compound, symmetry, system, theory, remark, result
ScTaB2(1 0 0) slab, Pmn2_1, 7.8 Å film, DFT-PBE, doubtful: it includes the strain energy of another functional's geometry, surface energy 2.7 J/m2
YBr3, C2/m, "2D form, 2 layers", PBE+D3(BJ), doubtful, mean electron mass 1.06 m_e
Hf2Ti2NbN5(0 1 0) slab, Imm2, 8.8 Å film, DFT-PBEsol, -, mean distance to the nearest neighbour 2.121 Å; distance between the film's outermost nuclei 6.926 Å; shortest distance between two atoms 2.047 Å
In2GaP2Bi, P3m1, "Sn_Bi, 1 in 4", DFT-r2SCAN, doubtful, substitution energy 0.1 eV
MoW2C3, R32, -, PET-MAD-S 1.6 (machine-learned potential), -, shear modulus (Hill average) 210.6 GPa; Young's modulus (Hill average) 514.2 GPa; highest zone-centre vibration of the computed cell 585.5 cm⁻¹; energy of mixing from WC and MoC in the P-6m2 structure 6.862 meV/atom; Poisson's ratio (Hill average) 0.221; longitudinal speed of sound in a polycrystal 6.673 km/s
HfWO4, Pmmm, "(010) surface, 10.3 Å film", DFT-PBE, doubtful: it includes the strain energy of another functional's geometry, surface energy 1.1 J/m2
NbP, I41md, "Ta substituting for Nb, 1 in 18", DFT-PBE, -, theoretical gap between filled and empty levels 0.072 eV
TlInGeCl3I3, R3m, -, revPBE, doubtful: the gap is so narrow that the bands may be inverted, mean electron mass 0.24 m_e